At the r2SCAN level, Cu (Fm-3m) (fully relaxed (001)[110] shear deformation) (remark: past the first instability in r2SCAN) shows a change in volume when sheared to 14% strain of 1.5 %.